DFT results

Crystal	Symmetry	System	Theory	Remark	IP [eV]	lab value
ZnS(10-10) slab	P3m1, trigonal	top layer Zn3S3, then Zn3S3, from the bulk band edges	DFT-r2SCAN	-	6.53	ZnS (phase not stated): ionisation energy = 7.5 eV (photothreshold)
Mg3N2(110) slab	Ia-3, cubic	top layer Mg2N, then Mg2N2, from the bulk band edges	DFT-r2SCAN	-	4.55	-
BaVO2(AsO4)	P21/c	(010) surface, ending in O over Ba, from the bulk band edges	DFT-r2SCAN	-	6.89	-
Nd2Mn3Sb4S12(-131) slab	P-1, triclinic	top layer S, then NdSb, from the bulk band edges	DFT-r2SCAN	4f levels left out	4.68	-
SrGe7P12(10-11) slab	R-3, rhombohedral	top layer Ge, then P, from the bulk band edges	DFT-HSE06	-	5.43	-
MgZnO2	R-3m	(10-14) surface, ending in MgZnO2 over MgZnO2, from the bulk band edges	DFT-HSE06	-	6.07	-
BaPt(PO4)2(110) slab	C2/m, monoclinic	top layer O, then P, O and 2 O, from the bulk band edges	DFT-r2SCAN	-	8.63	-
CaLa2Se4(101) slab	I-42d, tetragonal	top layer a half-occupied layer of La, then Se and Ca, from the bulk band edges	r2SCAN+rVV10	-	4.38	-